Simulation summary

formula	case	method	remark	interatomic potential at 0.7 Å [eV]	interatomic potential at 0.8 Å [eV]	interatomic potential at 0.9 Å [eV]
isolated S⁰–Pt⁰ atom pair	lowest potential curve found, separated-atom asymptote set to zero	scalar-relativistic PBE0	not checked against measurements	568.8	345.5	209.6